Simulation summary

ωB97X-D3(BJ) predicts that the homogeneous gas reaction in which PtCl2(CO) oxidatively adds HCl to afford PtHCl3(CO) has a Cl-H distance (broken bond, in the product) of 2.74 Å, a Cl-H Mayer bond order (broken bond, in the product) of 0.06, a Pt-Cl distance (new bond in the product) of 2.24 Å, a Pt-Cl Mayer bond order (new bond in the product) of 0.86, a Pt-H distance (new bond in the product) of 1.51 Å and a Pt-H Mayer bond order (new bond in the product) of 0.90. ωB97X-D3(BJ) gives the homogeneous gas reaction in which PtCl2(CO)2 oxidatively adds HCl to afford PtHCl3(CO)2 a Cl-H distance (broken bond, in the product) of 2.75 Å, a Cl-H Mayer bond order (broken bond, in the product) of 0.00, a Pt-Cl distance (new bond in the product) of 2.32 Å, a Pt-Cl Mayer bond order (new bond in the product) of 0.78, a Pt-H distance (new bond in the product) of 1.53 Å and a Pt-H Mayer bond order (new bond in the product) of 0.83. ωB97X-D3(BJ) gives the gas-phase oxidative addition IrCl(CO)2 + HCl → IrHCl2(CO)2 a Cl-H distance (broken bond, in the product) of 2.96 Å, a Cl-H Mayer bond order (broken bond, in the product) of 0.03, a Ir-Cl distance (new bond in the product) of 2.30 Å, a Ir-Cl Mayer bond order (new bond in the product) of 0.80, a Ir-H distance (new bond in the product) of 1.53 Å and a Ir-H Mayer bond order (new bond in the product) of 0.92. ωB97X-D3(BJ) gives the gas-phase oxidative addition Ir(acac)(CO)2 + HCl → IrH(acac)Cl(CO)2 (acac: acetylacetonate) a Cl-H distance (broken bond, in the product) of 2.79 Å, a Cl-H Mayer bond order (broken bond, in the product) of 0.02, a Ir-Cl distance (new bond in the product) of 2.34 Å, a Ir-Cl Mayer bond order (new bond in the product) of 0.75, a Ir-H distance (new bond in the product) of 1.57 Å and a Ir-H Mayer bond order (new bond in the product) of 0.86. ωB97X-D3(BJ) predicts that the gas-phase oxidative addition Rh(C2H4)2(acac) + HCl → RhH(C2H4)2(acac)Cl (acac: acetylacetonate) has a Cl-H distance (broken bond, in the product) of 2.73 Å, a Cl-H Mayer bond order (broken bond, in the product) of 0.00, a Rh-Cl distance (new bond in the product) of 2.31 Å, a Rh-Cl Mayer bond order (new bond in the product) of 0.91, a Rh-H distance (new bond in the product) of 1.54 Å and a Rh-H Mayer bond order (new bond in the product) of 0.76. ωB97X-D3(BJ) predicts that the gas-phase oxidative addition IrCp(CO) + HCl → IrHCpCl(CO) has a Cl-H distance (broken bond, in the product) of 2.67 Å, a Cl-H Mayer bond order (broken bond, in the product) of 0.00, a Ir-Cl distance (new bond in the product) of 2.34 Å, a Ir-Cl Mayer bond order (new bond in the product) of 0.79, a Ir-H distance (new bond in the product) of 1.57 Å and a Ir-H Mayer bond order (new bond in the product) of 0.86. ωB97X-D3(BJ) predicts that the reactant complex of the gas-phase oxidative addition Rh(Me-amd)(CO) + HCl → RhH(Me-amd)Cl(CO) (singlet; Me-amd: N,N'-dimethylacetamidinate) has a Cl-H distance (bond that the reaction breaks) of 1.29 Å, a Cl-H Mayer bond order (bond that the reaction breaks) of 0.94, a Rh-Cl distance (bond that the reaction forms) of 2.41 Å, a Rh-Cl Mayer bond order (bond that the reaction forms) of 0.40, a Rh-H distance (bond that the reaction forms) of 2.92 Å and a Rh-H Mayer bond order (bond that the reaction forms) of 0.00. ωB97X-D3(BJ) gives the gas-phase oxidative addition Ru(cymene) + HCl → RuH(cymene)Cl (cymene: p-cymene) a Cl-H distance (broken bond, in the product) of 2.75 Å, a Cl-H Mayer bond order (broken bond, in the product) of 0.00, a Ru-Cl distance (new bond in the product) of 2.28 Å, a Ru-Cl Mayer bond order (new bond in the product) of 0.88, a Ru-H distance (new bond in the product) of 1.60 Å and a Ru-H Mayer bond order (new bond in the product) of 0.93.